r2SCAN shifted to the HSE06 gap predicts that AgSn(SO4)2 (space group R-3, #148) has a refractive index at 589 nm (across c) of 1.92 and a refractive index at 589 nm (along c) of 1.93.

r2SCAN predicts that BaMg2Tl2 (space group I4/mmm, #139) has a reflectance (450 nm) of 47 %, a reflectance (550 nm) of 58 %, a reflectance (633 nm) of 63 % and a reflectance (650 nm) of 63 %.